Simulation summary

r2SCAN predicts that CaY<sub>2</sub>Ge<sub>4</sub>O<sub>12</sub> [Cmme] has a calculated Kane energy at the minimum direct band gap of 0.00 eV. r2SCAN+rVV10 predicts that MgZn<sub>2</sub>S<sub>3</sub> [Cmc2<sub>1</sub>] (gap: G0W0, wavelength: 589, thickness: 500) has a calculated Kane energy at the minimum direct band gap of 11.14 eV. r2SCAN gives spinel ZnIn<sub>2</sub>O<sub>4</sub> (gap: HSE06, wavelength: 532, thickness: 500) a calculated Kane energy at the minimum direct band gap of 0.00 eV. r2SCAN+rVV10 gives Cu<sub>2</sub>MgSiSeS<sub>3</sub> [Cm] a calculated Kane energy at the minimum direct band gap of 2.03 eV. r2SCAN+rVV10 predicts that Zn2Sn2As3P [C2] (gap: HSE06, wavelength: 589, thickness: 500) has a calculated Kane energy at the minimum direct band gap of 9.42 eV. r2SCAN+U gives CrVO4-type TiPO<sub>4</sub> (gap: HSE06, wavelength: 193, thickness: 500) a calculated Kane energy at the minimum direct band gap of 0.00 eV. r2SCAN+rVV10 gives Al<sub>2</sub>SiTe [I-42d] a calculated Kane energy at the minimum direct band gap of 0.00 eV. r2SCAN predicts that CaSn<sub>2</sub>O<sub>3</sub> [Pnma] has a calculated Kane energy at the minimum direct band gap of 0.04 eV.